Calculated properties

A sheet of BiTeSe4 (P2/m) (1 layer) was studied in HSE06+D3(BJ), where its theoretical band gap equals 0.00 eV.
Within PBEsol+DMFT, Co6Sc4TaZr (I4/mmm) is found to have a theoretical band gap of 0.00 eV.
Au4Ta (I4/mmm) was studied in r2SCAN+D3(BJ)-ATM, where its theoretical band gap equals 0.00 eV.
Within DFT (LDA), N4Sc2Zr3 (P-3m1) is found to have a theoretical band gap of 0.00 eV.
Within HSE06+D3(BJ), a sheet of TaMo4S10 (Cm) (1 layer) is found to have a theoretical band gap of 0.00 eV.
the (100) ordered Hf0.5Ti0.5VO4 surface (Cmmm) (thickness t = 9.7 Å) was studied in DFT-HSE06 (remark: doubtful), where its theoretical band gap equals 1.68 eV.
A (110) film of Pd3Te (ca. 14 Å thick) was studied in DFT-r2SCAN, where its theoretical band gap equals 0.00 eV.
In the lab, bulk Ag (phase not stated) shows a band gap of 0 eV (a metal, no gap). Within SCAN+rVV10, the (11-20) 4H hexagonal elemental silver surface (thickness t = 4.3 Å) is found to have a theoretical band gap of 0.00 eV.
ErRu2Sn (I4/mmm) was studied in HSE12s, where its theoretical band gap equals 0.00 eV.
Within DFT-HSE06, In2CoNiSb2 (R3m) is found to have a theoretical band gap of 0.00 eV.
Within DFT-PBEsol, the (110) Au3Hf2 surface (I4/mmm) (thickness t = 4.9 Å) is found to have a theoretical band gap of 0.00 eV.
Within DFT-HSE06, Cd2MgSSe2 (Immm) is found to have a theoretical band gap of 1.09 eV.
IrSiSr (P2_13) was studied in DFT-PBEsol, where its theoretical band gap equals 0.00 eV.
the (110) Ag2CaSe4Te surface (Imma) (thickness t = 8.5 Å) was studied in DFT-HSE06, where its theoretical band gap equals 0.48 eV.
Within HSE12s, the (110) InNiRuZr surface (F-43m) (thickness t = 4.5 Å) is found to have a theoretical band gap of 0.00 eV.
B16Ca3Mg (Pm) was studied in HSEsol, where its theoretical band gap equals 0.25 eV.